{"formula": "amorphous TiO2 surface bearing 4.1 OH groups per nm²", "case": "reaction [C4H9S]* + Hf(NMe2)4 → NMe2* + [C4H9S]Hf(NMe2)3 (Hf(NMe2)4 = tetrakis(dimethylamido)hafnium) at a full inhibitor layer of butanethiol (bound by BuSH + OH* → C4H9S* + H2O; 2.7 per nm²), less one molecule per cell,, 1.46 nm² cell, gas at 10 Pa", "xc": "transition-state theory on HSE06-D3(BJ)//r²SCAN+rVV10", "remark": "not checked against measurements; no saddle was found; one patch of a glass that a learned potential made; the adsorbed product is only the whole precursor, with a bridging ligand; the products lie above the transition state; with estimated vibrations", "log10 of the net rate per site in s⁻¹, ignoring competing reactions (150 °C)": -1.3, "log10 of the net rate per site in s⁻¹, ignoring competing reactions (250 °C)": 2.7, "log10 of the net rate per site in s⁻¹, ignoring competing reactions (350 °C)": 2.9}
{"formula": "β-Si3N4(0001) surface terminated with 6.0 OH nm⁻² and 6.0 NH nm⁻²", "case": "reaction O-H* + Ru(acac)3 → O-Ru(acac)2* + Hacac (Ru(acac)3 = tris(acetylacetonato)ruthenium), 1.50 nm² cell, gas at 10 Pa", "xc": "transition-state theory on r²SCAN+rVV10", "remark": "this method missed its lab check on sticking probabilities; a lower, reacted state exists; the saddle covers only part of the step; the slab has a lower form", "Arrhenius activation energy of the reaction from the adsorbed state (250 °C) [eV]": 1.03, "log10 of the prefactor of the reaction from the adsorbed state in s⁻¹ (250 °C)": 11.9, "log10 of the rate constant of the reaction from the adsorbed state in s⁻¹ (250 °C)": 2.0, "log10 of the reverse rate constant in s⁻¹ (250 °C)": 4.2, "log10 of the reaction probability per collision (250 °C)": -9.4}